Relaxed structures from a DFT study of Ru substituting for Ni at the Σ11 (113)[1-10] symmetric tilt grain boundary in fluorite NiSi2

They can include metastable forms and reference structures, such as a clean host or a free molecule. Learned potentials proposed many of the starting structures, and made any amorphous part.

A periodic cell (Ni41RuSi84), relaxed in r2SCAN with the first 21 atoms held:
126
Lattice="5.7128 -6.3158 0 5.7128 6.3158 0 0 0 23.3645" pbc="T T T"
Si 3.197 -3.366 0
Si 7.006 -3.366 0
Si 5.135 -1.866 0
Si 8.944 -1.866 0
Ni 1.745 0.496 0
Ni 5.553 0.496 0
Ni 9.362 0.496 0
Si 5.102 2.95 0
Si 7.039 4.45 0
Si 3.672 -0.09 1.33
Si 7.48 -0.09 1.33
Si 11.289 -0.09 1.33
Ni 3.865 -2.356 1.942
Ni 7.674 -2.356 1.942
Ni 5.769 3.96 1.942
Ni 3.865 -2.356 21.422
Ni 7.674 -2.356 21.422
Ni 5.769 3.96 21.422
Si 3.672 -0.09 22.034
Si 7.48 -0.09 22.034
Si 11.289 -0.09 22.034
Si 1.862 1.625 2.09
Si 5.67 1.626 2.09
Si 9.48 1.627 2.092
Si 5.741 -2.882 3.055
Si 3.837 3.437 3.057
Si 7.647 3.434 3.054
Ni 5.69 -5.231 3.349
Ni 3.785 1.088 3.349
Ni 7.593 1.085 3.347
Si 3.81 -1.182 3.855
Si 7.617 -1.184 3.861
Si 5.715 5.132 3.861
Si 1.888 0.537 4.568
Si 5.696 0.536 4.566
Si 9.505 0.536 4.568
Ni 1.918 -1.716 5.124
Ni 5.713 -1.717 5.124
Ni 9.527 -1.715 5.134
Si 5.697 -4.024 5.353
Si 3.792 2.295 5.35
Si 7.602 2.293 5.35
Si 3.816 -2.292 6.321
Si 7.618 -2.285 6.31
Si 5.724 4.028 6.306
Ni 1.89 1.723 6.54
Ni 5.696 1.724 6.534
Ni 9.505 1.719 6.534
Si 1.922 -0.535 7.094
Si 5.709 -0.532 7.093
Si 9.528 -0.531 7.111
Si 5.699 -5.127 7.823
Si 3.801 1.17 7.802
Si 7.607 1.199 7.822
Ni 3.822 -1.097 8.321
Ni 7.615 -1.07 8.289
Ni 5.737 5.233 8.283
Si 3.772 -3.439 8.621
Si 7.597 -3.411 8.618
Si 5.661 2.9 8.613
Si 9.541 -1.665 9.537
Si 1.925 -1.601 9.584
Si 5.756 -1.607 9.587
Ni 5.667 -3.933 9.723
Ni 3.752 2.316 9.721
Ni 7.537 2.392 9.728
Si 0.151 0.105 10.32
Si 3.934 0.073 10.345
Si 7.712 0.107 10.316
Si 4.353 -4.408 11.683
Si 6.308 -2.943 11.682
Ni 2.071 -0.49 11.682
Ni 5.84 -0.496 11.682
Ru 9.652 -0.544 11.683
Si 2.458 1.855 11.682
Si 6.277 1.853 11.681
Si 4.408 3.334 11.684
Si 8.197 3.401 11.683
Si 0.148 0.103 13.048
Si 3.933 0.072 13.024
Si 7.712 0.105 13.05
Ni 5.667 -3.936 13.642
Ni 3.751 2.314 13.646
Ni 7.536 2.389 13.637
Si 9.542 -1.668 13.828
Si 1.925 -1.603 13.78
Si 5.758 -1.609 13.778
Si 3.771 -3.442 14.746
Si 7.596 -3.413 14.749
Si 5.66 2.898 14.754
Ni 3.823 -1.101 15.044
Ni 7.615 -1.072 15.076
Ni 5.736 5.229 15.083
Si 5.699 -5.131 15.543
Si 7.607 1.197 15.544
Si 3.801 1.166 15.564
Si 1.922 -0.537 16.273
Si 5.709 -0.533 16.273
Si 9.527 -0.532 16.255
Ni 1.889 1.721 16.825
Ni 5.695 1.722 16.832
Ni 9.504 1.717 16.831
Si 3.817 -2.294 17.045
Si 7.618 -2.287 17.055
Si 5.725 4.026 17.061
Si 5.696 -4.024 18.012
Si 3.791 2.295 18.015
Si 7.601 2.292 18.016
Ni 1.92 -1.717 18.242
Ni 5.714 -1.718 18.241
Ni 9.527 -1.715 18.23
Si 1.889 0.535 18.796
Si 5.697 0.534 18.798
Si 9.505 0.535 18.797
Si 3.811 -1.181 19.509
Si 7.617 -1.183 19.505
Si 5.713 5.133 19.503
Ni 5.69 -5.231 20.017
Ni 3.785 1.088 20.016
Ni 7.593 1.085 20.019
Si 5.741 -2.883 20.309
Si 3.838 3.437 20.306
Si 7.648 3.434 20.31
Si 1.861 1.626 21.275
Si 5.67 1.626 21.275
Si 9.479 1.627 21.273

A periodic cell (Ni41RuSi84), relaxed in r2SCAN with the first 21 atoms held:
126
Lattice="5.7128 -6.3158 0 5.7128 6.3158 0 0 0 23.3645" pbc="T T T"
Si 3.197 -3.366 0
Si 7.006 -3.366 0
Si 5.135 -1.866 0
Si 8.944 -1.866 0
Ni 1.745 0.496 0
Ni 5.553 0.496 0
Ni 9.362 0.496 0
Si 5.102 2.95 0
Si 7.039 4.45 0
Si 3.672 -0.09 1.33
Si 7.48 -0.09 1.33
Si 11.289 -0.09 1.33
Ni 3.865 -2.356 1.942
Ni 7.674 -2.356 1.942
Ni 5.769 3.96 1.942
Ni 3.865 -2.356 21.422
Ni 7.674 -2.356 21.422
Ni 5.769 3.96 21.422
Si 3.672 -0.09 22.034
Si 7.48 -0.09 22.034
Si 11.289 -0.09 22.034
Si 1.862 1.629 2.09
Si 5.669 1.628 2.095
Si 9.481 1.628 2.094
Si 5.741 -2.88 3.049
Si 3.841 3.436 3.047
Si 7.647 3.434 3.061
Ni 5.694 -5.226 3.349
Ni 3.78 1.09 3.349
Ni 7.593 1.089 3.347
Si 3.802 -1.179 3.853
Si 7.621 -1.177 3.865
Si 5.728 5.136 3.851
Si 1.888 0.52 4.562
Si 5.696 0.549 4.575
Si 9.505 0.55 4.575
Ni 1.915 -1.732 5.134
Ni 5.707 -1.7 5.097
Ni 9.548 -1.702 5.093
Si 5.715 -3.999 5.348
Si 3.78 2.315 5.347
Si 7.604 2.281 5.359
Si 3.835 -2.261 6.327
Si 7.627 -2.309 6.277
Si 5.71 4.054 6.325
Ni 1.889 1.688 6.524
Ni 5.675 1.756 6.525
Ni 9.531 1.758 6.526
Si 1.921 -0.552 7.105
Si 5.692 -0.518 7.09
Si 9.587 -0.517 7.083
Si 5.703 -5.139 7.824
Si 3.803 1.176 7.817
Si 7.605 1.246 7.812
Ni 3.8 -1.091 8.339
Ni 5.774 5.222 8.344
Ru 7.651 -1.093 8.361
Si 7.575 -3.512 8.641
Si 3.778 -3.435 8.623
Si 5.677 2.88 8.617
Si 5.695 -1.663 9.641
Si 1.946 -1.595 9.619
Si 9.624 -1.639 9.646
Ni 5.616 -4.022 9.772
Ni 3.776 2.301 9.762
Ni 7.553 2.409 9.764
Si 0.1 0.061 10.38
Si 3.933 0.053 10.379
Si 7.741 0.125 10.418
Si 4.346 -4.462 11.712
Si 6.29 -2.954 11.695
Ni 2.037 -0.484 11.719
Ni 5.823 -0.508 11.75
Si 2.454 1.867 11.671
Si 6.271 1.857 11.662
Si 4.387 3.36 11.706
Si 8.199 3.39 11.707
Ni 9.664 -0.494 11.753
Si 0.117 0.094 13.05
Si 7.72 0.085 13.03
Si 3.912 0.093 13.051
Ni 5.634 -3.956 13.647
Ni 3.73 2.359 13.646
Ni 7.535 2.352 13.633
Si 1.925 -1.624 13.798
Si 5.723 -1.63 13.812
Si 9.55 -1.627 13.812
Si 3.755 -3.433 14.76
Si 7.566 -3.428 14.759
Si 5.663 2.883 14.76
Ni 3.803 -1.088 15.068
Ni 7.621 -1.083 15.054
Ni 5.726 5.23 15.067
Si 5.694 -5.132 15.561
Si 3.787 1.183 15.561
Si 7.596 1.186 15.556
Si 1.902 -0.531 16.282
Si 5.709 -0.533 16.266
Si 9.52 -0.533 16.267
Ni 1.878 1.722 16.838
Ni 5.686 1.718 16.836
Ni 9.495 1.718 16.836
Si 3.807 -2.292 17.057
Si 7.619 -2.288 17.051
Si 5.716 4.023 17.055
Si 5.687 -4.023 18.02
Si 3.784 2.292 18.021
Si 7.592 2.29 18.021
Ni 1.906 -1.72 18.242
Ni 5.715 -1.716 18.233
Ni 9.524 -1.716 18.233
Si 1.883 0.533 18.802
Si 5.691 0.534 18.803
Si 9.5 0.534 18.803
Si 3.806 -1.182 19.508
Si 7.613 -1.183 19.506
Si 5.708 5.134 19.508
Ni 5.685 -5.23 20.02
Ni 3.78 1.086 20.02
Ni 7.589 1.085 20.021
Si 5.74 -2.881 20.309
Si 3.837 3.435 20.308
Si 7.645 3.433 20.312
Si 1.858 1.626 21.277
Si 5.667 1.627 21.277
Si 9.476 1.627 21.277

A periodic cell (Ni41RuSi84), relaxed in r2SCAN with the first 21 atoms held:
126
Lattice="5.7128 -6.3158 0 5.7128 6.3158 0 0 0 23.3645" pbc="T T T"
Si 3.197 -3.366 0
Si 7.006 -3.366 0
Si 5.135 -1.866 0
Si 8.944 -1.866 0
Ni 1.745 0.496 0
Ni 5.553 0.496 0
Ni 9.362 0.496 0
Si 5.102 2.95 0
Si 7.039 4.45 0
Si 3.672 -0.09 1.33
Si 7.48 -0.09 1.33
Si 11.289 -0.09 1.33
Ni 3.865 -2.356 1.942
Ni 7.674 -2.356 1.942
Ni 5.769 3.96 1.942
Ni 3.865 -2.356 21.422
Ni 7.674 -2.356 21.422
Ni 5.769 3.96 21.422
Si 3.672 -0.09 22.034
Si 7.48 -0.09 22.034
Si 11.289 -0.09 22.034
Si 1.872 1.626 2.086
Si 5.681 1.627 2.085
Si 9.498 1.626 2.082
Si 5.747 -2.876 3.06
Si 3.841 3.44 3.058
Si 7.653 3.443 3.052
Ni 5.708 -5.227 3.348
Ni 3.797 1.087 3.34
Ni 7.617 1.086 3.326
Si 3.829 -1.18 3.858
Si 7.632 -1.183 3.86
Si 5.729 5.139 3.853
Si 5.72 0.528 4.534
Si 1.908 0.548 4.569
Si 9.521 0.538 4.556
Ni 1.937 -1.702 5.133
Ni 5.737 -1.715 5.14
Ni 9.541 -1.708 5.132
Si 3.822 2.297 5.342
Si 7.648 2.296 5.319
Si 5.73 -4.024 5.354
Si 3.835 -2.301 6.318
Si 7.65 -2.277 6.343
Si 5.743 4.056 6.29
Ni 1.93 1.743 6.537
Ni 5.751 1.721 6.467
Ni 9.534 1.709 6.525
Si 1.958 -0.504 7.099
Si 5.735 -0.532 7.108
Si 9.547 -0.534 7.114
Si 5.749 -5.091 7.81
Si 3.864 1.153 7.767
Si 7.626 1.182 7.782
Ni 3.837 -1.127 8.32
Ni 7.633 -1.074 8.336
Ni 5.775 5.293 8.299
Si 5.77 2.943 8.481
Si 3.795 -3.455 8.607
Si 7.655 -3.448 8.661
Si 1.935 -1.615 9.582
Si 5.757 -1.639 9.6
Si 9.589 -1.532 9.588
Ni 5.656 -3.957 9.749
Ni 7.552 2.352 9.7
Ru 3.954 2.348 9.806
Si 3.9 -0.011 10.389
Si 0.1 0.103 10.359
Si 7.713 0.087 10.358
Si 6.117 1.829 11.521
Si 4.298 -4.401 11.671
Si 6.287 -2.978 11.708
Ni 1.985 -0.525 11.707
Ni 5.842 -0.546 11.71
Ni 9.616 -0.423 11.723
Si 8.074 3.358 11.681
Si 2.45 1.846 11.758
Si 4.277 3.525 11.796
Si 5.791 -6.208 13.042
Si 3.896 0.083 13.023
Si 7.676 0.1 13.03
Ni 7.434 2.345 13.61
Ni 5.583 -3.956 13.652
Ni 3.728 2.375 13.681
Si 1.873 -1.636 13.789
Si 5.713 -1.634 13.799
Si 9.511 -1.572 13.832
Si 3.689 -3.437 14.734
Si 7.53 -3.436 14.765
Si 5.626 2.906 14.802
Ni 3.773 -1.085 15.031
Ni 7.594 -1.086 15.059
Ni 5.69 5.247 15.069
Si 7.552 1.186 15.542
Si 5.659 -5.122 15.57
Si 3.763 1.18 15.581
Si 1.877 -0.526 16.272
Si 5.677 -0.537 16.262
Si 9.487 -0.52 16.282
Ni 1.849 1.723 16.843
Ni 9.451 1.731 16.824
Ni 5.666 1.714 16.854
Si 3.783 -2.282 17.038
Si 7.597 -2.286 17.057
Si 5.693 4.031 17.066
Si 5.655 -4.022 18.016
Si 3.759 2.295 18.024
Si 7.568 2.294 18.031
Ni 1.89 -1.712 18.236
Ni 5.69 -1.715 18.231
Ni 9.505 -1.712 18.241
Si 1.867 0.536 18.807
Si 5.68 0.532 18.813
Si 9.48 0.543 18.799
Si 3.79 -1.181 19.508
Si 7.595 -1.182 19.508
Si 5.694 5.138 19.511
Ni 5.669 -5.226 20.017
Ni 3.768 1.088 20.022
Ni 7.579 1.085 20.029
Si 5.735 -2.879 20.307
Si 3.833 3.437 20.312
Si 7.642 3.436 20.311
Si 1.847 1.625 21.276
Si 5.658 1.626 21.277
Si 9.468 1.626 21.279

A slab (Ni41RuSi84), relaxed in r2SCAN with the first 21 atoms held:
126
Lattice="5.7128 -6.3158 0 5.7128 6.3158 0 0 0 35.05" pbc="T T F"
Ni 3.911 -2.376 16.39
Ni 7.72 -2.376 16.39
Ni 5.816 3.94 16.39
Si 3.719 -0.104 16.989
Si 7.528 -0.104 16.989
Si 5.624 6.212 16.989
Si 3.239 -3.394 18.323
Si 7.047 -3.394 18.323
Si 5.179 -1.893 18.329
Si 8.988 -1.893 18.329
Ni 1.791 0.472 18.328
Ni 5.599 0.472 18.328
Ni 9.408 0.472 18.328
Si 5.143 2.922 18.323
Si 7.084 4.423 18.329
Si 3.718 -0.099 19.673
Si 7.527 -0.099 19.673
Si 5.623 6.217 19.673
Ni 3.9 -2.373 20.252
Ni 7.709 -2.373 20.252
Ni 5.804 3.943 20.252
Si 5.758 -2.803 6.502
Si 3.852 3.369 6.493
Si 7.657 3.517 6.503
Ru 9.564 -0.516 6.766
Ni 1.924 -0.482 6.912
Ni 5.776 -0.485 6.913
Si 5.74 1.847 7.066
Si 1.95 1.851 7.061
Si 9.561 1.938 7.054
Si 3.85 0.067 7.94
Si 5.728 -6.228 7.97
Si 7.687 0.085 7.969
Ni 5.769 -3.95 8.572
Ni 3.846 2.333 8.607
Ni 7.637 2.366 8.569
Si 1.933 -1.656 8.811
Si 5.765 -1.658 8.812
Si 9.561 -1.656 8.777
Si 3.846 -3.419 9.678
Si 7.665 -3.402 9.696
Si 5.741 2.912 9.696
Ni 3.85 -1.11 10.036
Ni 7.657 -1.096 10.051
Ni 5.756 5.217 10.052
Si 5.744 -5.149 10.478
Si 3.84 1.152 10.503
Si 7.649 1.169 10.478
Si 1.947 -0.56 11.236
Si 5.752 -0.56 11.236
Si 9.562 -0.559 11.219
Ni 9.551 1.715 11.737
Ni 1.929 1.714 11.751
Ni 5.747 1.714 11.751
Si 3.853 -2.297 12.029
Si 7.66 -2.294 12.033
Si 5.757 4.021 12.033
Si 5.739 -4.037 12.955
Si 3.839 2.281 12.952
Si 7.65 2.278 12.955
Ni 1.951 -1.734 13.217
Ni 5.755 -1.733 13.217
Ni 9.565 -1.731 13.212
Si 1.93 0.525 13.734
Si 5.745 0.525 13.733
Si 9.55 0.527 13.727
Si 3.848 -1.2 14.478
Si 7.657 -1.2 14.476
Si 5.752 5.116 14.476
Ni 5.733 -5.243 14.96
Ni 3.832 1.073 14.956
Ni 7.641 1.072 14.961
Si 5.787 -2.897 15.272
Si 3.883 3.42 15.27
Si 7.692 3.418 15.272
Si 1.906 1.607 16.23
Si 5.715 1.607 16.23
Si 9.523 1.607 16.232
Si 1.895 1.614 20.427
Si 5.703 1.613 20.426
Si 9.512 1.613 20.427
Si 5.775 -2.889 21.383
Si 3.87 3.427 21.383
Si 7.679 3.427 21.383
Ni 5.723 -5.227 21.7
Ni 3.819 1.089 21.701
Ni 7.627 1.089 21.7
Si 3.831 -1.188 22.165
Si 7.64 -1.188 22.165
Si 5.736 5.127 22.165
Si 1.921 0.548 22.94
Si 5.729 0.548 22.94
Si 9.538 0.548 22.94
Ni 1.929 -1.717 23.414
Ni 5.738 -1.717 23.414
Ni 9.546 -1.716 23.414
Si 5.726 -4.016 23.712
Si 3.822 2.3 23.712
Si 7.63 2.3 23.712
Si 3.833 -2.266 24.617
Si 7.642 -2.266 24.617
Si 5.738 4.05 24.617
Ni 1.917 1.759 24.919
Ni 5.726 1.759 24.919
Ni 9.534 1.759 24.918
Si 1.93 -0.53 25.399
Si 5.738 -0.53 25.399
Si 9.547 -0.53 25.399
Si 5.727 -5.105 26.186
Si 3.823 1.211 26.186
Si 7.632 1.211 26.186
Ni 3.834 -1.063 26.528
Ni 7.642 -1.063 26.529
Ni 5.738 5.253 26.529
Si 3.831 -3.354 27.046
Si 7.64 -3.354 27.046
Si 5.736 2.962 27.046
Si 1.925 -1.546 27.979
Si 5.733 -1.546 27.98
Si 9.542 -1.546 27.979
Ni 5.735 -3.908 28.076
Ni 3.83 2.407 28.076
Ni 7.639 2.408 28.076
Si 5.739 -6.204 28.563
Si 3.835 0.112 28.564
Si 7.643 0.112 28.563

A slab (Ni41RuSi84), relaxed in r2SCAN with the first 21 atoms held:
126
Lattice="5.7128 -6.3158 0 5.7128 6.3158 0 0 0 35.05" pbc="T T F"
Ni 3.911 -2.376 16.39
Ni 7.72 -2.376 16.39
Ni 5.816 3.94 16.39
Si 3.719 -0.104 16.989
Si 7.528 -0.104 16.989
Si 5.624 6.212 16.989
Si 3.239 -3.394 18.323
Si 7.047 -3.394 18.323
Si 5.179 -1.893 18.329
Si 8.988 -1.893 18.329
Ni 1.791 0.472 18.328
Ni 5.599 0.472 18.328
Ni 9.408 0.472 18.328
Si 5.143 2.922 18.323
Si 7.084 4.423 18.329
Si 3.718 -0.099 19.673
Si 7.527 -0.099 19.673
Si 5.623 6.217 19.673
Ni 3.9 -2.373 20.252
Ni 7.709 -2.373 20.252
Ni 5.804 3.943 20.252
Si 3.88 3.832 6.438
Si 5.78 -2.912 6.494
Si 7.618 3.404 6.49
Ni 1.836 -0.606 6.858
Ni 5.853 -0.604 6.858
Ni 9.564 -0.314 6.907
Si 9.552 1.976 7.002
Si 1.749 1.745 7.119
Si 5.929 1.748 7.112
Si 3.845 -0.071 7.822
Si 5.742 -6.224 7.998
Si 7.666 0.091 7.988
Ru 3.842 2.335 8.293
Ni 5.688 -3.971 8.634
Ni 7.705 2.345 8.629
Si 1.916 -1.689 8.806
Si 5.763 -1.689 8.807
Si 9.553 -1.596 8.798
Si 7.65 -3.418 9.663
Si 5.746 2.897 9.666
Si 3.84 -3.415 9.751
Ni 3.841 -1.097 10.005
Ni 7.647 -1.091 10.058
Ni 5.751 5.223 10.062
Si 3.834 1.18 10.427
Si 5.731 -5.148 10.527
Si 7.648 1.169 10.524
Si 9.555 -0.565 11.245
Si 1.954 -0.541 11.222
Si 5.731 -0.543 11.22
Ni 1.936 1.728 11.741
Ni 5.729 1.726 11.742
Ni 9.545 1.705 11.796
Si 3.846 -2.289 12.019
Si 7.661 -2.293 12.027
Si 5.746 4.022 12.029
Si 3.833 2.286 12.945
Si 5.747 -4.035 12.966
Si 7.632 2.281 12.966
Ni 1.947 -1.725 13.204
Ni 5.747 -1.726 13.203
Ni 9.56 -1.731 13.225
Si 1.931 0.532 13.726
Si 5.736 0.531 13.726
Si 9.546 0.523 13.76
Si 3.844 -1.198 14.477
Si 7.648 -1.199 14.475
Si 5.754 5.118 14.476
Ni 5.74 -5.241 14.97
Ni 3.829 1.073 14.954
Ni 7.628 1.074 14.97
Si 5.787 -2.891 15.268
Si 3.882 3.415 15.274
Si 7.69 3.425 15.268
Si 1.909 1.608 16.233
Si 5.708 1.607 16.233
Si 9.521 1.607 16.234
Si 1.896 1.613 20.427
Si 5.702 1.613 20.426
Si 9.512 1.614 20.427
Si 5.775 -2.889 21.382
Si 3.87 3.427 21.382
Si 7.679 3.427 21.382
Ni 5.724 -5.227 21.7
Ni 3.819 1.089 21.701
Ni 7.627 1.089 21.699
Si 3.832 -1.188 22.165
Si 7.64 -1.188 22.165
Si 5.736 5.128 22.165
Si 1.921 0.548 22.94
Si 5.729 0.548 22.94
Si 9.538 0.548 22.939
Ni 1.929 -1.717 23.414
Ni 5.738 -1.716 23.414
Ni 9.547 -1.716 23.414
Si 5.726 -4.016 23.712
Si 3.822 2.3 23.712
Si 7.63 2.3 23.711
Si 3.834 -2.265 24.616
Si 7.642 -2.265 24.616
Si 5.738 4.051 24.616
Ni 1.918 1.76 24.918
Ni 5.726 1.759 24.918
Ni 9.534 1.759 24.917
Si 1.93 -0.529 25.398
Si 5.738 -0.529 25.398
Si 9.547 -0.529 25.398
Si 5.728 -5.104 26.185
Si 3.824 1.212 26.185
Si 7.632 1.212 26.185
Ni 3.834 -1.063 26.527
Ni 7.642 -1.062 26.528
Ni 5.738 5.254 26.528
Si 3.832 -3.353 27.044
Si 7.64 -3.353 27.045
Si 5.736 2.963 27.044
Si 1.925 -1.545 27.978
Si 5.733 -1.545 27.978
Si 9.542 -1.545 27.978
Ni 5.735 -3.907 28.075
Ni 3.831 2.408 28.075
Ni 7.64 2.409 28.075
Si 5.739 -6.202 28.562
Si 3.835 0.113 28.562
Si 7.643 0.113 28.562

A slab (Ni41RuSi84), relaxed in r2SCAN with the first 21 atoms held:
126
Lattice="5.7128 -6.3158 0 5.7128 6.3158 0 0 0 35.05" pbc="T T F"
Ni 3.911 -2.376 16.39
Ni 7.72 -2.376 16.39
Ni 5.816 3.94 16.39
Si 3.719 -0.104 16.989
Si 7.528 -0.104 16.989
Si 5.624 6.212 16.989
Si 3.239 -3.394 18.323
Si 7.047 -3.394 18.323
Si 5.179 -1.893 18.329
Si 8.988 -1.893 18.329
Ni 1.791 0.472 18.328
Ni 5.599 0.472 18.328
Ni 9.408 0.472 18.328
Si 5.143 2.922 18.323
Si 7.084 4.423 18.329
Si 3.718 -0.099 19.673
Si 7.527 -0.099 19.673
Si 5.623 6.217 19.673
Ni 3.9 -2.373 20.252
Ni 7.709 -2.373 20.252
Ni 5.804 3.943 20.252
Si 5.749 -2.816 6.496
Si 3.845 3.501 6.496
Si 7.654 3.5 6.496
Ni 1.942 -0.483 6.907
Ni 5.75 -0.483 6.907
Ni 9.558 -0.483 6.908
Si 1.936 1.874 7.083
Si 5.745 1.874 7.083
Si 9.553 1.874 7.083
Si 5.751 -6.23 7.937
Si 3.846 0.086 7.938
Si 7.655 0.086 7.938
Ni 5.746 -3.958 8.575
Ni 3.841 2.358 8.575
Ni 7.65 2.358 8.575
Si 1.939 -1.66 8.81
Si 5.747 -1.661 8.81
Si 9.556 -1.66 8.81
Si 3.841 -3.406 9.695
Si 7.65 -3.406 9.695
Si 5.746 2.91 9.695
Ni 3.844 -1.09 10.037
Ni 7.653 -1.09 10.037
Ni 5.749 5.226 10.037
Si 5.741 -5.143 10.489
Si 3.837 1.173 10.489
Si 7.646 1.173 10.489
Si 1.94 -0.551 11.232
Si 5.748 -0.551 11.232
Si 9.557 -0.551 11.232
Ni 1.931 1.724 11.746
Ni 5.739 1.724 11.746
Ni 9.547 1.724 11.746
Si 3.849 -2.286 12.03
Si 7.658 -2.286 12.03
Si 5.754 4.03 12.03
Si 5.739 -4.032 12.957
Si 3.835 2.284 12.957
Si 7.644 2.284 12.957
Ni 1.945 -1.725 13.212
Ni 5.753 -1.725 13.212
Ni 9.562 -1.725 13.212
Si 1.932 0.533 13.733
Si 5.741 0.533 13.733
Si 9.549 0.533 13.732
Si 3.846 -1.197 14.478
Si 7.654 -1.198 14.478
Si 5.75 5.118 14.478
Ni 5.734 -5.24 14.959
Ni 3.83 1.076 14.959
Ni 7.638 1.076 14.959
Si 5.787 -2.893 15.269
Si 3.883 3.423 15.27
Si 7.691 3.423 15.269
Si 1.905 1.607 16.233
Si 5.713 1.607 16.233
Si 9.522 1.607 16.233
Si 1.896 1.614 20.427
Si 5.704 1.614 20.428
Si 9.513 1.614 20.425
Si 5.776 -2.893 21.378
Si 3.87 3.424 21.388
Si 7.678 3.421 21.377
Ni 5.721 -5.229 21.694
Ni 3.819 1.086 21.7
Ni 7.631 1.085 21.694
Si 3.833 -1.19 22.168
Si 7.646 -1.19 22.165
Si 5.732 5.126 22.166
Si 1.92 0.546 22.937
Si 5.731 0.544 22.936
Si 9.539 0.54 22.937
Ni 1.924 -1.722 23.406
Ni 5.746 -1.723 23.407
Ni 9.548 -1.72 23.422
Si 5.727 -4.022 23.707
Si 3.825 2.297 23.721
Si 7.634 2.295 23.706
Si 3.834 -2.291 24.591
Si 7.644 -2.265 24.624
Si 5.739 4.048 24.623
Ni 9.537 1.738 24.918
Ni 1.919 1.758 24.906
Ni 5.73 1.755 24.904
Si 1.939 -0.523 25.391
Si 5.732 -0.525 25.392
Si 9.548 -0.541 25.415
Si 5.742 -5.102 26.181
Si 3.827 1.212 26.212
Si 7.621 1.216 26.181
Ni 3.834 -1.093 26.479
Ni 7.624 -1.054 26.538
Ni 5.761 5.261 26.533
Si 3.832 -3.369 27.04
Si 7.664 -3.355 27.017
Si 5.713 2.963 27.016
Si 1.943 -1.572 27.993
Si 5.72 -1.575 27.989
Si 9.549 -1.482 27.997
Ni 5.754 -3.909 28.07
Ni 7.623 2.409 28.071
Ru 3.833 2.367 28.214
Si 5.742 -6.19 28.553
Si 3.838 -0.037 28.558
Si 7.647 0.133 28.554

A slab (Ni41RuSi84), relaxed in r2SCAN with the first 21 atoms held:
126
Lattice="5.7128 -6.3158 0 5.7128 6.3158 0 0 0 35.05" pbc="T T F"
Ni 3.911 -2.376 16.39
Ni 7.72 -2.376 16.39
Ni 5.816 3.94 16.39
Si 3.719 -0.104 16.989
Si 7.528 -0.104 16.989
Si 5.624 6.212 16.989
Si 3.239 -3.394 18.323
Si 7.047 -3.394 18.323
Si 5.179 -1.893 18.329
Si 8.988 -1.893 18.329
Ni 1.791 0.472 18.328
Ni 5.599 0.472 18.328
Ni 9.408 0.472 18.328
Si 5.143 2.922 18.323
Si 7.084 4.423 18.329
Si 3.718 -0.099 19.673
Si 7.527 -0.099 19.673
Si 5.623 6.217 19.673
Ni 3.9 -2.373 20.252
Ni 7.709 -2.373 20.252
Ni 5.804 3.943 20.252
Si 5.751 -2.815 6.496
Si 3.846 3.501 6.496
Si 7.655 3.501 6.496
Ni 1.943 -0.482 6.908
Ni 5.751 -0.483 6.909
Ni 9.56 -0.482 6.909
Si 1.937 1.875 7.084
Si 5.746 1.875 7.084
Si 9.554 1.875 7.084
Si 5.752 -6.23 7.939
Si 3.848 0.086 7.939
Si 7.657 0.086 7.939
Ni 5.747 -3.958 8.576
Ni 3.843 2.358 8.575
Ni 7.651 2.358 8.575
Si 1.941 -1.66 8.81
Si 5.749 -1.66 8.811
Si 9.558 -1.66 8.811
Si 3.843 -3.405 9.695
Si 7.651 -3.405 9.695
Si 5.747 2.911 9.694
Ni 3.846 -1.089 10.037
Ni 7.655 -1.09 10.037
Ni 5.75 5.226 10.037
Si 5.743 -5.142 10.489
Si 3.838 1.173 10.489
Si 7.647 1.173 10.489
Si 1.941 -0.551 11.232
Si 5.75 -0.551 11.231
Si 9.559 -0.551 11.231
Ni 1.932 1.724 11.746
Ni 5.741 1.724 11.745
Ni 9.549 1.725 11.745
Si 3.85 -2.285 12.031
Si 7.659 -2.286 12.031
Si 5.755 4.03 12.031
Si 5.74 -4.032 12.957
Si 3.837 2.284 12.956
Si 7.645 2.284 12.957
Ni 1.946 -1.724 13.213
Ni 5.755 -1.725 13.212
Ni 9.563 -1.725 13.212
Si 1.933 0.533 13.734
Si 5.742 0.533 13.732
Si 9.55 0.533 13.732
Si 3.847 -1.197 14.479
Si 7.656 -1.197 14.479
Si 5.751 5.119 14.479
Ni 5.735 -5.24 14.96
Ni 3.831 1.076 14.96
Ni 7.639 1.077 14.959
Si 5.787 -2.893 15.27
Si 3.883 3.423 15.27
Si 7.692 3.423 15.27
Si 1.906 1.607 16.233
Si 5.714 1.608 16.233
Si 9.523 1.608 16.233
Si 1.894 1.613 20.422
Si 5.706 1.614 20.431
Si 9.512 1.613 20.43
Si 5.776 -2.884 21.391
Si 3.868 3.432 21.392
Si 7.68 3.407 21.356
Ni 5.722 -5.225 21.699
Ni 3.819 1.092 21.702
Ni 7.629 1.076 21.699
Si 3.848 -1.187 22.159
Si 7.642 -1.195 22.18
Si 5.721 5.129 22.161
Si 1.92 0.541 22.933
Si 5.732 0.542 22.945
Si 9.537 0.54 22.944
Ni 1.931 -1.739 23.355
Ni 5.75 -1.71 23.436
Ni 9.538 -1.713 23.436
Si 5.727 -4.01 23.713
Si 3.824 2.304 23.716
Si 7.633 2.286 23.703
Si 3.821 -2.279 24.578
Si 5.752 4.037 24.581
Si 7.644 -2.251 24.699
Ni 5.736 1.746 24.916
Ni 9.529 1.745 24.912
Ni 1.917 1.758 24.912
Si 1.934 -0.53 25.316
Si 9.536 -0.554 25.45
Si 5.757 -0.553 25.453
Si 5.713 -5.125 26.172
Si 3.838 1.19 26.169
Si 7.635 1.242 26.219
Ni 3.773 -1.061 26.456
Ni 5.807 5.255 26.458
Ru 7.648 -1.113 26.883
Si 3.841 -3.337 26.995
Si 5.735 2.979 27.003
Si 7.638 -3.549 27.068
Si 5.509 -1.645 27.957
Si 9.779 -1.642 27.963
Si 1.929 -1.43 28.04
Ni 5.666 -4.008 28.107
Ni 3.901 2.309 28.104
Ni 7.647 2.596 28.06
Si 5.74 -6.283 28.57
Si 3.837 0.031 28.569
Si 7.67 0.469 28.635
